reaction CHCHCHC(CH)CHC* + O* → CCHCHC(CH)CHC* + OH* on the Ru(0001) surface
functional: rev-vdW-DF2
remark: this method missed its lab check
activation energy relative to the separately adsorbed reactants: 1.54 eV

surface step N₂H₄* + O* → NH₂NH* + OH* on an Mo(110) slab carrying 10.7 preadsorbed O atoms per nm², surface cell area 1.12 nm²
functional: rev-vdW-DF2
remark: this method missed its lab check on clean surfaces' barriers; the layer has a lower arrangement that the search missed; the layer rearranges into a higher form than its reference, and a lower one may exist
activation energy relative to the separately adsorbed reactants: 1.30 eV
reverse activation energy relative to the separately adsorbed products: 1.57 eV
ΔETS relative to the clean surface (gas-phase reference for both): 0.86 eV

hydrogen abstraction from H₂O* by acac*, yielding OH* and Hacac*, on Rh(111), Hacac: acetylacetone (enol), acac: acetylacetonate
functional: r2SCAN+rVV10//rev-vdW-DF2
remark: the same calculation in rev-vdW-DF2 missed its lab check; the saddle is mainly another motion than the bond's breaking; the slab's lower magnetic state isn't used
activation energy relative to the separately adsorbed reactants: 0.24 eV

reaction Ir(cod)(Cp)* + H* → Ir(cod)* + CpH* on Ir(111), cod: 1,5-cyclooctadiene
functional: rev-vdW-DF2
remark: this method missed its lab check; the path may rise further; only an estimate, as no saddle converged
activation energy relative to the separately adsorbed reactants: 1.19 eV